First-principles data

formula, symmetry, case, theory, remark, E_vac − EF [eV]
Ni3Pd4TiGe4(001) slab, #111, t_film = 19.2 Å, HISS, doubtful, 4.6
InTi4MgN2(11-20) slab, #187, t_film = 6.1 Å, r2SCAN+D3(BJ)-ATM, -, 3.3
SnIn3Au3(11-20) slab, #148, t_film = 8.2 Å, r²SCAN, -, 4.3
Cu4Ag(001) slab, #12, t_film = 8.2 Å, r2SCAN+D3(BJ)-ATM, -, 4.3